Computed values

At the HSEsol+SOC level, Sc₂AsSb (C2/m) shows a theoretical band gap of 0.0 eV.
According to DFT-HSE06, the (11-20) surface of BeCdSSe (P3m1) (9.5 Å film) has a theoretical band gap of 2.7 eV.
At the DFT-HSE06 level, a (110) film of VIr8 (about 11 Å thick ({100} on the underlying cubic axes), with Cu for the outermost Ir) shows a theoretical band gap of 0.0 eV.
At the DFT-PBEsol level, the (11-20) surface plane of Ag₂CuAl₂ (R3m) (7.1 Å slab) shows a theoretical band gap of 0.0 eV.
According to HISS, the (11-20) surface plane of SrPdF₆ (R-3m) (14.5 Å slab) has a theoretical band gap of 5.2 eV.
According to DFT (LDA), the (010) surface of RbBeCl3 (Cmc21) (20.6 Å film) has a theoretical band gap of 4.5 eV.
At the DFT-HSE06 level, the (10-11) surface plane of Co₂AgSn₄ (R-3m) (3.6 Å slab) shows a theoretical band gap of 0.0 eV.
According to DFT-HSE06, the (0 0 1) surface plane of IrGe₄ (Ccce) (8.5 Å slab) has a theoretical band gap of 0.0 eV.
According to DFT-r2SCAN, the (1 0 0) surface plane of Ta₃Nb₂Fe (Cmmm) (9.0 Å slab) has a theoretical band gap of 0.0 eV.
According to DD-RSH-CAM+SOC, Mg5Zn7Ge6O24 (P1) has a theoretical band gap of 6.9 eV.
According to HSEsol, the (0 1 0) surface plane of Ge₂Bi₂Se₅ (Cm) (11.5 Å slab) has a theoretical band gap of 1.4 eV.
According to BEEF-vdW, the (0 1 0) surface plane of CdGa₄Bi₄S (R3m) (8.9 Å slab) has a theoretical band gap of 0.5 eV.
At the HISS level, the (1 1 0) surface plane of Mg₂SSe (I-42d) (10.2 Å slab) shows a theoretical band gap of 4.3 eV.
According to PBEsol+DMFT, the (11-20) surface plane of V₂IrC (R3m) (4.2 Å slab) has a theoretical band gap of 0.0 eV.
At the DFT-r2SCAN level, NbCrS5 (P21/m) shows a theoretical band gap of 0.0 eV.
At the DFT-r2SCAN level, a (11-20) film of VTlF₂ (thickness ≈ 10 Å, indices referred to the ordered cell, Ga substituted for the outermost Tl) shows a theoretical band gap of 0.0 eV.
At the DFT-r2SCAN level, the (11-20) surface plane of Y₄RuCu₂Zn (R-3m) (9.7 Å slab) shows a theoretical band gap of 0.0 eV.
At the DFT-HSE06 level, a sheet of CrAlSe₃ (P2₁/m) (1 ML) shows a theoretical band gap of 1.7 eV.
At the r2SCAN+D3(BJ)-ATM level, the (11-20) surface plane of AgAl₇ (R-3m) (7.2 Å slab) shows a theoretical band gap of 0.0 eV.
According to DFT-PBEsol, the (1 1 0) surface plane of NbRh₄Al₅ (P4/mmm) (8.3 Å slab) has a theoretical band gap of 0.0 eV.
According to HSEsol, the (100) surface of Cs2N3Br (P4/mbm) (9.4 Å film) has a theoretical band gap of 4.8 eV.
At the DFT-PBEsol level, LaYSc₂O₈ (Cm) shows a theoretical band gap of 3.3 eV.
According to DSH, Mg₃ZnSe₃Te (Pm) has a theoretical band gap of 3.4 eV.
At the TASK level, Zn₂SnGeS₆ (R3) shows a theoretical band gap of 2.0 eV.
At the vdW-DF-cx level, Ti₃Si₂Ge₄ (C2) shows a theoretical band gap of 0.0 eV.
According to DFT-PBEsol, the (1 0 0) surface plane of RbLiCl₂ (Cmcm) (8.2 Å slab) has a theoretical band gap of 4.6 eV.
According to DFT-HSE06, the (0 1 0) surface plane of CsK₂CdF₅ (Immm) (9.6 Å slab) has a theoretical band gap of 5.1 eV.
At the DFT-HSE06 level, the (1 0 0) surface plane of LaCuIrGe₂ (I-4m2) (8.3 Å slab) shows a theoretical band gap of 0.0 eV.
According to r2SCAN+D3(BJ)+SOC, HfTi3Bi2P2 (P3m1) has a theoretical band gap of 0.0 eV.
According to DFT-PBEsol, the (0 1 0) surface plane of caesium tribromide (Pnma) (13.1 Å slab) has a theoretical band gap of 2.2 eV.
At the MGGAC level, the (110) surface of Y3Au2Zn (P4/mmm) (12.6 Å film) shows a theoretical band gap of 0.0 eV.
According to HSEsol, CdHg₂ZnS₄ (P3m1) has a theoretical band gap of 1.0 eV.